At the RPBE level, a periodically ordered alloy containing 1 Cd_Ga per 8 Ga lattice sites in gallium arsenide GaAs in F-43m, No. 216 (neutral Ga7CdAs8 supercell, space group F-43m, (111)[11-2] shear, all other stress components relaxed) shows a shear stress based on instantaneous area at a shear strain γ of 42% of 4.46 GPa.
According to DFT-r2SCAN, a periodically ordered alloy containing 1 P_Ge per 16 Ge lattice sites in Ge in Fd-3m, No. 227 (neutral Ge15P supercell, space group F-43m, (111)[11-2] shear, all other stress components relaxed) has a shear stress based on instantaneous area at a shear strain γ of 42% of 5.53 GPa and a shear stress based on instantaneous area at a shear strain γ of 45.5% of 5.20 GPa.